v2-sregTM gives GeN$_{2}$Sn (R-3m) a density of states within about 0.4 eV of the Fermi level of 0.148 states/eV per atom.

r2SCAN gives Ge$_{4}$Ni$_{4}$Ti$_{3}$ (Immm) (-0.5% equibiaxial strain in (001)) a density of states within about 0.4 eV of the Fermi level of 0.548 states/eV per atom, an energy relative to the unstrained cell of 0.831 meV/atom and a mean in-plane stress, positive in tension of -1.656 GPa.

r2SCAN predicts that CsMnO$_{6}$Os (P-31m) has a density of states within about 0.4 eV of the Fermi level of 0.372 states/eV per atom, a spin polarisation near the Fermi level of 27.13 % and a largest spin moment on one atom of 2.205 μB.

r2SCAN gives Co$_{2}$Cu$_{6}$Ni$_{3}$Pt$_{5}$ (P1) (P1 ordering, 41% unlike pairs) a density of states within about 0.4 eV of the Fermi level of 0.748 states/eV per atom, a spin polarisation near the Fermi level of -43.76 %, a largest spin moment on one atom of 2.093 μB and an energy relative to the P1 order with 59% unlike pairs of 37.87 meV/atom.

AM05 gives In4Sn4Bi3Sb (P-43m) (remark: doubtful) a density of states within about 0.4 eV of the Fermi level of 0.316 states/eV per atom.

MGGAC gives AsBa$_{2}$BiCu$_{2}$ (P-6m2) (at 1 GPa) a density of states within about 0.4 eV of the Fermi level of 0.174 states/eV per atom.

r2SCAN+rVV10 gives Mg3WPd12 (P4/mmm) a density of states within about 0.4 eV of the Fermi level of 0.688 states/eV per atom.

HSE06 gives Au$_{2}$Cr (Pnma) (at 3 GPa) a density of states within about 0.4 eV of the Fermi level of 0.341 states/eV per atom and a largest spin moment on one atom of 4.073 μB.

LDA predicts that FeS$_{4}$Ti$_{2}$ (F-43m) (+3% equibiaxial strain in (111)) has a density of states within about 0.4 eV of the Fermi level of 0.971 states/eV per atom and a largest spin moment on one atom of 2.498 μB.

optB88-vdW gives Ca2LaIn9 (I4/mmm) a density of states within about 0.4 eV of the Fermi level of 0.516 states/eV per atom.

r2SCAN gives Lu6TaO12 (R-3) a density of states within about 0.4 eV of the Fermi level of 0.480 states/eV per atom.

r2SCAN predicts that Pt10FeNi (P2/m) (remark: not the ground state; doubtful) has a density of states within about 0.4 eV of the Fermi level of 0.817 states/eV per atom and a largest spin moment on one atom of 3.584 μB.

TM gives InN$_{2}$Zr$_{3}$ (P6$_{3}$/mmc) (at 4 GPa) a density of states within about 0.4 eV of the Fermi level of 0.477 states/eV per atom.

r2SCAN gives CuFePt (Imm2) (spin-parallel state) a density of states within about 0.4 eV of the Fermi level of 0.485 states/eV per atom, a spin polarisation near the Fermi level of -44.34 % and a largest spin moment on one atom of 3.193 μB.

r2SCAN gives SrCaPt6In4 (P6/mmm) (remark: doubtful) a density of states within about 0.4 eV of the Fermi level of 0.257 states/eV per atom.

r2SCAN predicts that HfN$_{7}$Nb$_{5}$W (I4mm) has a density of states within about 0.4 eV of the Fermi level of 0.362 states/eV per atom.

HSE12 gives GaHf$_{4}$O$_{8}$ (F-43m) a density of states within about 0.4 eV of the Fermi level of 0.193 states/eV per atom.

r2SCAN predicts that PtTi (C2/m) has a density of states within about 0.4 eV of the Fermi level of 0.970 states/eV per atom and an energy relative to the P213 structure of -39.00 meV/atom.

LDA gives IrMn$_{3}$RhSe$_{8}$ (Cm) (at 2 GPa) (remark: not the ground state) a density of states within about 0.4 eV of the Fermi level of 0.686 states/eV per atom, a spin polarisation near the Fermi level of -1.26 % and a largest spin moment on one atom of 3.285 μB.

PBEsol gives C$_{8}$CrTa$_{4}$WZr$_{2}$ (P-1) (+3% equibiaxial strain in (001)) a density of states within about 0.4 eV of the Fermi level of 0.367 states/eV per atom, a spin polarisation near the Fermi level of 5.01 %, a largest spin moment on one atom of 1.966 μB, an energy relative to the unstrained cell of 37.18 meV/atom and a mean in-plane stress, positive in tension of 17.13 GPa.

r2SCAN predicts that Bi$_{2}$FeO$_{6}$ (Pnnm) (at 5 GPa) has a density of states within about 0.4 eV of the Fermi level of 0.278 states/eV per atom, a spin polarisation near the Fermi level of -9.86 % and a largest spin moment on one atom of 1.988 μB.

LDA gives filled skutterudite CaRu$_{4}$Sb$_{12}$ (remark: doubtful: the average over energy may be far from the value at the Fermi level itself, and can even change the other way) a density of states within about 0.4 eV of the Fermi level of 0.647 states/eV per atom.

LAK gives Si4CSn2Ge (P1) a density of states within about 0.4 eV of the Fermi level of 0.236 states/eV per atom.

r2SCAN predicts that CoInMgZr (P4$_{2}$/mmc) has a density of states within about 0.4 eV of the Fermi level of 0.728 states/eV per atom, a spin polarisation near the Fermi level of -0.18 % and a largest spin moment on one atom of 1.573 μB.

PBEsol predicts that VFePd4 (Cmmm) (remark: doubtful) has a density of states within about 0.4 eV of the Fermi level of 0.795 states/eV per atom and a largest spin moment on one atom of 2.755 μB.

BEEF-vdW gives CoMnTi$_{6}$ (Pmmm) a density of states within about 0.4 eV of the Fermi level of 1.293 states/eV per atom.

GAM gives AlFe$_{14}$Pb (Cmmm) a density of states within about 0.4 eV of the Fermi level of 0.738 states/eV per atom, a spin polarisation near the Fermi level of -53.06 % and a largest spin moment on one atom of 2.719 μB.

HSE06 predicts that CN$_{4}$OZr$_{6}$ (C2) (+3% equibiaxial strain in (001)) has a density of states within about 0.4 eV of the Fermi level of 0.247 states/eV per atom, an energy relative to the unstrained cell of 31.12 meV/atom and a mean in-plane stress, positive in tension of 13.23 GPa.

TM predicts that Al$_{2}$N$_{2}$TaTi$_{3}$ (P3m1) has a density of states within about 0.4 eV of the Fermi level of 0.420 states/eV per atom.

vdW-DF3-opt2 gives AuCuPd$_{2}$Sn$_{4}$ (P-31m) a density of states within about 0.4 eV of the Fermi level of 0.388 states/eV per atom.

PBEsol gives AmP (americium phosphide) (R-3m) (remark: not the ground state; doubtful) a density of states within about 0.4 eV of the Fermi level of 2.011 states/eV per atom.

r2SCAN+D4 predicts that C$_{20}$H$_{16}$Br$_{4}$InS$_{8}$Se$_{8}$ (P-1) (at 1 GPa) has a density of states within about 0.4 eV of the Fermi level of 0.065 states/eV per atom.